When trigonal Ca3Cd2 [P-3m1] is calculated with r2SCAN, the computed band gap is 0.00 eV.